Within r2SCAN meta-GGA, YMgNiZn [F-43m] is found to have a CIE 1976 lightness of 76, a color coordinate a* of 6, a color parameter b* of 19 and a CIELAB chroma C* of 20.
Within r2SCAN meta-GGA, Ni4ZnAl3 [P4/mmm, no. 123] is found to have a CIE 1976 lightness of 70, a color coordinate a* of 6, a color parameter b* of 1 and a CIELAB chroma C* of 6.
Within r2SCAN meta-GGA, Mg2AgAu5 [Pbam] is found to have a CIE 1976 lightness of 86, a color coordinate a* of 3, a color parameter b* of 9 and a CIELAB chroma C* of 10.
LaYGeS [R3m, no. 160] was studied in r2SCAN+rVV10, where its CIE 1976 lightness equals 64, its color coordinate a* equals 1, its color parameter b* equals 1 and its CIELAB chroma C* equals 2.